Computed values

HSE06 on r²SCAN geometries run on Tl-substituted Si3Ge (P-4m2, 3.12% of Ge atoms replaced, dopant density 3.8×10²⁰ cm⁻³), ordered alloy, neutral dopants in a periodic supercell, undoped r2SCAN lattice parameters, without SOC (remark: not checked against measurements) finished: number of free holes per dopant = 1, theoretical band gap of the undoped host = 0.905 eV
PBEsol on HSE06 geometries run on Si3N4 on the polar faces of Al0.25Ga0.75N, interstitial H (charge -1; 0.9 Å into the amorphous Si3N4 from the interface at the metal face (0001) of Al0.25Ga0.75N; nearest its centre are H at 0.0 Å, Ga at 1.5 Å and H at 2.0 Å) in a stack (remark: atoms' shifts narrowly missed their lab check; one small model of the interface; a bond of the stack has broken) finished: initial-state N 1s binding-energy shift caused by the defect (one atom 3.0 Å from the defect's centre) = -0.43 eV, initial-state N 1s binding-energy shift caused by the defect (one atom 3.1 Å from the defect's centre, the lower in value of 2 sorts there) = -0.52 eV, initial-state N 1s binding-energy shift caused by the defect (one atom 3.1 Å from the defect's centre, the higher in value of 2 sorts there) = -0.44 eV, initial-state Ga 2p binding-energy shift caused by the defect (one atom 3.2 Å from the defect's centre) = -0.29 eV, initial-state N 1s binding-energy shift caused by the defect (one atom 3.2 Å from the defect's centre) = -0.44 eV, initial-state Si 2p binding-energy shift caused by the defect (one atom 3.2 Å from the defect's centre) = -0.32 eV
HSE06 run on O interstitial near SiO2 on polar-face 4H-SiC, 7.2 Å into the 4H-SiC from interface 1, the Si face, (0001), of 4H-SiC against SiO2, bonded to 1 C + 2 Si at charge +2, bonded to 4 Si at charge -2, Fermi level at the VBM of 4H-SiC, against O2 molecules (remark: one site in one model; its depth differs with its charge; not checked against measurements) finished: formation energy (charge +1) = 0.79 eV
harmonic transition-state theory on optB88-vdW//rev-vdW-DF2 run on the reaction Mo(N(CH3)2)4* → Mo(N(CH3)2)3* + N(CH3)2* on Si-terminated tetragonal MoSi2(112) precovered with 4.8 H per nm², 1.65 nm² cell (remark: the same calculation in rev-vdW-DF2 missed its lab check on clean surfaces' barriers; the saddle has no imaginary mode on a rigid slab; the surface itself rearranges; any barrier to entering the layer is left out; may be too fast, as any rise to the separated fragments isn't counted) finished: log10 of the reaction probability per collision from the gas (300 °C, if the layer doesn't block it) = 0.0
r²SCAN+rVV10 run on otherwise H-covered Si(110), band of the umbrella of SiH3 bonded to Si (mixed with the umbrella of SiH3 bonded to Ge; one mode per cell) at the reacting site after the step Si2H6(g) → SiH3* + SiH3* (at two bonded surface atoms (bare Si and bare Ge)), 1.3 nm² cell (remark: the product may have lower forms) finished: harmonic wavenumber = 876 cm-1, harmonic wavenumber with D in place of H = 647 cm-1
r2SCAN run on InP (F-43m) with B on 6.25% of the In sites (1.2×10²¹ cm⁻³), periodic array of neutral dopants, at the undoped r2SCAN+rVV10 lattice, no spin-orbit coupling (remark: not checked against measurements) finished: dopant scattering potential for electrons (rms matrix element times cell volume, between states 1.07 Å⁻¹ apart and 0.81 eV from the band edge) = 57 eV Å³
HSE06 run on Si2CN4 in Aea2, Sc on C's site (remark: less sure for a partly filled d or f shell; a charge may not be stable; the host's gap may be too narrow; not checked against measurements) finished: transition level above valence band (+2/+1) = 1.63 eV, transition level below conduction band (+2/+1) = 4.15 eV, transition level above valence band (+1/0) = 1.79 eV, transition level below conduction band (+1/0) = 3.99 eV
ωB97M-V/SMD//B3LYP-D4 with no outer waters run on aqueous [Fe(C2H8N2)2(H2O)2]²⁺, octahedral, quintet, ligand bound by 4 amine N; ligand, in any protonation state: ethylenediamine finished: intrinsic atomic orbital charge on Fe = 1.37 e, mean intrinsic atomic orbital charge per ethylenediamine ligand = 0.24 e, mean intrinsic atomic orbital charge per water ligand = 0.08 e, intrinsic atomic orbital charge on the most positive H = 0.431 e, spin population on Fe = 3.77
r2SCAN run on additional Ar atom in a-WN, in one cell, at the highest saddle of the easiest endless path, with nearby atoms W 2.22, N 2.35, N 2.41, W 2.47, N 2.54 Å away (remark: a learned potential made the glass) finished: Bader charge of Ar = -0.13 e, rough partial volume of Ar = 20.5 Å³, largest displacement of a host atom (one of N) = 1.75 Å
HSE06 ΔSCF run on bilayer of a-Al2O3 on top of a-SiO2, O atom (bonded to 2 Si at 1.73 to 1.77 Å and 1 Al at 1.81 Å; 3.3 Å from the defect's centre; 1.4 Å into the amorphous SiO2 from the interface) at an O vacancy with added H (charge +3; 0.6 Å into the amorphous Al2O3 from the interface) in a stack (remark: atoms' shifts narrowly missed their lab check; one small model of the interface; includes a wider rearrangement of the stack; atoms move off their sites; the passivant doesn't stay bonded at the defect) finished: core-level O 1s binding-energy shift (relative to the same atom without the defect) = 3.85 eV
r²SCAN on HSE06 geometries run on hexagonal GaN, Mn_{Ga}-Zn_{Ga} associate, charge 0, spin 3/2, about Cs symmetry, nucleus: Ga with 4 N at 1.94 to 1.98 Å, 3.18 Å from the atom with the most spin, mean of 2 alike (remark: the isotropic part lacks core polarization; in a test radical the isotropic part was over 25% off the all-electron value) finished: isotropic ⁶⁹Ga hyperfine coupling a = 13.6 MHz, axial ⁶⁹Ga hyperfine coupling b (A∥ = a + 2b) = 0.78 MHz
rev-vdW-DF2 run on BH2N(C(CH3)(NCH3))(CH3) adsorbed on Cu(111) (remark: this method missed its lab check on binding energies; a lower, chelated state may have been missed) finished: harmonic free energy of adsorption at 10 Pa (200 °C) = 0.27 eV
r2SCAN run on monoclinic HfO2 in P2_1/c, No. 14, Nb_{Hf}-Si_{Hf} associate, charge 0, C1 symmetry, atom: the defect's Si, with 4 O as neighbours finished: single-atom (Einstein) wavenumber (stiffest axis, with all other atoms held) = 625 cm-1, single-atom (Einstein) wavenumber (middle axis, with all other atoms held) = 600 cm-1, single-atom (Einstein) wavenumber (softest axis, with all other atoms held) = 508 cm-1
PBEsol run on isolated Zn atom adsorbed at the B-type ledge of Rh(111) (triangular microfacet geometry) finished: energy at the step's foot relative to the terrace = -0.715 eV
HISS run on near-interface As_Ga in the Al2O3/As-terminated In0.5Ga0.5As(001) system, depth 2.3 Å in the In0.5Ga0.5As, upper As-terminated (001) face against Al2O3, interface 1 (remark: one site in one model; one charge is only metastable; the same calculation in HSE06 missed its lab check) finished: transition level above valence band of In0.5Ga0.5As (0/-1) = 1.54 eV, transition level above valence band of In0.5Ga0.5As (0/-2) = 1.25 eV, transition level above valence band of In0.5Ga0.5As (-1/-2) = 0.96 eV
HSE06 run on 4H-SiC in P6_3mc, No. 186, vanadium incorporated on the silicon sublattice next to fluorine in an interstitial position, 4H polytype, charge -1, spin 1/2, on the hexagonal site of Si, about Cs symmetry, nucleus: Si with 4 C at 1.89 to 1.91 Å, 3.11 Å from the atom with the most spin, mean of 2 alike (remark: a mean over unlike nuclei or directions) finished: net spin on the atom (in its Voronoi cell) = 0.004 electrons, net s spin on the atom (in its PAW sphere) = 0.001 electrons, net p spin on the atom (in its PAW sphere) = 0.002 electrons
PBEsol run on Ru in P63/mmc, solute W on the (0001) surface, unreconstructed, with the B step (close-packed, with a triangular microfacet), on the vicinal (01-19) surface with terraces 10.5 Å wide on average, between A and B steps in turn, one W per 8.1 Å of step, with W as an adatom on the terrace, in an fcc hollow finished: magnetic moment of W = 0.0 μB
rev-vdW-DF2 run on the reaction Si2H6* + F* → SiH3SiH2* + HF* on Ru/Si-terminated CsCl-type RuSi(110) precovered with 12.3 F per nm², 0.97 nm² cell (remark: not checked against measurements; the surface itself rearranges; the layer rearranges into a lower form than its reference; an adsorbed state may be short-lived; it may split as it lands; a pose with a barely broken bond is lower; an adsorbate has partly split; the layer has a lower arrangement that the search missed; may include a further rebuilding of the surface) finished: reaction energy (each species adsorbed separately) = -0.09 eV
r2SCAN run on Be in P63/mmc, in tension along [0001], other stresses relaxed finished: distance between the Be-Be neighbours that the load stretches most (at 0% tensile strain) = 2.212 Å, distance between the Be-Be neighbours that the load stretches most (at 1% tensile strain) = 2.227 Å, distance between the Be-Be neighbours that the load stretches most (at 2.5% tensile strain) = 2.248 Å, distance between the Be-Be neighbours that the load stretches most (at 5% tensile strain) = 2.285 Å, distance between the Be-Be neighbours that the load stretches most (at 7.5% tensile strain) = 2.320 Å, distance between the Be-Be neighbours that the load stretches most (at 10% tensile strain) = 2.355 Å
r2SCAN run on rutile GeO2 (P42/mnm) with Ce on 4.17% of the Ge sites (1.5×10²¹ cm⁻³), periodic array of neutral dopants, at the undoped r2SCAN lattice, site symmetry mmm, no spin-orbit coupling (remark: not checked against measurements; another form is close in energy, and other methods may prefer it) finished: theoretical mean energy of the impurity band in the gap (above the valence band edge) = 2.57 eV, theoretical bottom of the impurity band in the gap (above the valence band edge) = 2.57 eV, theoretical top of the impurity band in the gap (above the valence band edge) = 2.57 eV, filling of the impurity band in the gap = 0.0 %, share on Ce of the impurity band in the gap = 99 %, share on Ce's neighbors of the impurity band in the gap = 0.0 %
ωB97M-V/SMD//B3LYP-D4 run on SiF3-OSiH3 cluster model of SiO2 at the second transition state of silicon–oxygen bond scission by H2F3⁻ in aqueous medium, 3 further explicit waters, etchant at 1 mol/L, associative path; at this point: Si-F forms and 4 H transfers finished: Si-O Wiberg bond order (bond to the leaving group) = 0.62, intrinsic atomic orbital charge on the central Si = 2.03 e, intrinsic atomic orbital charge on the leaving O = -1.00 e, Si-F Wiberg bond order (forming bond) = 0.09
rev-vdW-DF2 run on Ni(dmap)2 adsorbed on Ni/Si-terminated NiSi(111) precovered with 2.6 N(CH3)2 per nm², 1.54 nm² cell, dmap: 1-dimethylamino-2-propoxide (remark: the layer rearranges into a higher form than its reference, and a lower one may exist) finished: net Bader charge on the adsorbate = -1.64 e, work function change on adsorption = -0.66 eV, highest harmonic wavenumber of the adsorbate = 3087 cm-1
RPBE//r²SCAN+rVV10 run on bare Nb(110) following oxygen adsorption, 6.5 × 10¹⁴ cm⁻² O added, removal of one surface atom as NbO2(g), surface area of 0.92 nm² per cell (remark: not checked against measurements; an upper bound) finished: removal energy (at the easiest site found, with any ligands taken from the surface) = 7.19 eV
RPBE on r²SCAN geometries run on MoN in Pnma, No. 62, Fe_{Mo}, chemical-potential range limited by precipitation of the pure elements or by vacancies forming spontaneously, without other compounds as competing phases (remark: not checked against measurements; the perfect host can distort, which makes this less sure) finished: solution energy (Mo-rich, Fe from bulk Fe) = 0.98 eV, solution energy (N-rich, Fe from bulk Fe) = 0.54 eV